DFT results

At the Boltzmann equation in r²SCAN+rVV10 level, CuIn2AsS2 (I-4m2) (remark: without scattering by electrons) shows a lattice thermal conductivity anisotropy ratio κ_max/κ_min at 300 K (BTE, r2SCAN) of 1.59, a lowest principal lattice thermal conductivity at 300 K from the phonon Boltzmann equation with r2SCAN force constants of 4.61 W/m-K and an average lattice thermal conductivity at 300 K from the Boltzmann transport equation with r2SCAN of 6.43 W/m-K.
At the r2SCAN level, the (01-15) face of corundum-type Ga2O3 shows a surface formation energy of 1.56 J/m^2.
According to an independent-particle absorption spectrum (r²SCAN, shifted to HSE06's gap), Cu2BeGeS4 (#121) (gap: HSE06, wavelength: 589, thickness: 500) has a calculated optical absorption edge minus bandgap of 0.12 eV, a refractive index at 589 nm of 2.87 and an optical anisotropy Δn (589 nm) of 0.220.
According to HSE06, Ag2ZnSiTe2S2 (#5) has a mean atomic volume of 25.2 Å3/atom.
According to r2SCAN, MgHgZn2S4 (I-42m) (temperature: 100, grain: 20) has a r2SCAN-BTE orientationally averaged lattice thermal conductivity at 100 K in the isotopically pure limit of 17.28 W/m-K, a four-phonon contribution to the total scattering rate of heat-carrying phonons at 100 K (BTE, r2SCAN) of 13.1 % and a phonon mean free path at 50% cumulative lattice thermal conductivity at 100 K (BTE, r2SCAN) of 844.3 nm.
According to r2SCAN, Ba6Cd2Zn (#69) has a ΔH_f of -0.22 eV atom⁻¹.
When IrGe1.5Se1.5 (alloy, skutterudite-type) is measured, the density is 8.89 g/cm³ (298 K, X-ray diffraction). According to r2SCAN, ternary skutterudite Ge3Ir2Se3 (R-3) has a crystallographic density D_x of 8.73 g/cm^3, an energy relative to the most stable decomposition products of -84 meV/atom and an atomization energy per atom of 4.71 eV atom⁻¹.
At the r²SCAN+rVV10 level, Hg4Se3S (#115) shows a daylight transmittance at a film thickness of 10 nm of 47 %, a −ε′/ε″ (633 nm) of 0.00, a reflectance at 633 nm of 30 %, an absolute reflectance anisotropy between polarizations at 633 nm of 0 points and a CIELAB a* − b* of -4.9.
According to r2SCAN, DyIr6B4 (#191) has a fraction of the positive contribution to thermal expansion canceled by modes with negative Grüneisen parameters at 300 K (r2SCAN) of 0.00 % and an orientationally averaged coefficient of linear thermal expansion α_L at 300 K from fully quasiharmonic r²SCAN calculations of 6.2 ×10⁻⁶ K⁻¹.
At the HSE06 level, Hf3SnO8 (P-1) shows a calculated energy band gap of 5.30 eV.
According to a fit to the RPA's screening (on r²SCAN's bands), MgAl2Te4 (#82) has an inverse screening length μ of 1.12 Å⁻¹.
According to HSE06, Cu2SnSeS2 (#9) has a magnetization M of 0.00 μ_B/atom.
According to r2SCAN, Ni2InGe (#11) has a crystallographic density D_x of 8.35 g/cm^3, an energy relative to the most stable decomposition products of 48 meV/atom, an atomization energy per atom of 4.10 eV atom⁻¹ and a D(E_F) of 0.39 per eV per atom.
At the r²SCAN+rVV10, from the Fermi surface level, CdTl (#129) shows a mean plasma energy ħω_p of 7.66 eV.
At the r²SCAN, with a core hole level, Sc6Al2N (Fm-3m) shows a site-averaged scandium 2p3/2 XPS binding energy calculated with a core hole of 398.38 eV and a range of Sc 2p3/2 core-level binding energies across sites of 0.00 eV.
According to r2SCAN, SrCuGe3 (#107) has a mean interband contribution to Im ε between 800 and 2500 nm of 31.6, a volume-normalized absorption cross-section of a small spherical particle in water, averaged over λ = 700–1350 nm of 3.5 μm² per μm³ and a volume-normalized absorption cross-section of a small spherical particle in water, averaged over λ = 400–700 nm of 12.5 μm² per μm³.
According to r²SCAN+U, with HSE06's ε∞, Ba3Fe2WO9 (#186) has a max. k_t² of 1.6 %, a g_33,max of 22.1 mV m/N, a max. harvester FoM e31,f²/ε of 1.1 GPa and a highest piezoelectric coupling k² for thickness-shear vibration of 2.8 %.
According to r²SCAN+rVV10, SrCu2GeS4 (P3221) has a bulk modulus K of 68 GPa.
At the r2SCAN level, Fe3InSi2 (P6/mmm) shows a bulk modulus K of 137 GPa.
At the r²SCAN+rVV10 level, La4Pt2I3 (#164) shows a phonon mean free path at 50% cumulative lattice thermal conductivity at 300 K (BTE, r2SCAN) of 9.5 nm and a four-phonon contribution to the total scattering rate of heat-carrying phonons at 300 K (BTE, r2SCAN) of 9.6 %.
At the r2SCAN level, CaGa2S4 (Cccm) shows a magnetization M of 0.00 μ_B/atom.
According to r2SCAN, Sr2Pd2Zn15 (#166) has a room-temperature resistivity of 25.4 μΩ-cm.
At the r²SCAN+rVV10 level, Sc3Se2S2 (#12) shows a magnetization M of 0.00 μ_B/atom.
According to r2SCAN, the (310) face of Zn4Si2O7(OH)2·H2O (#44) (remark: perhaps lowered by a distortion) has a surface formation energy of 0.73 J/m^2.